GaAl3Mn3YO12 [R-3]
functional: PBEsol
remark: not the ground state
mean atomic volume: 9.4 A^3/atom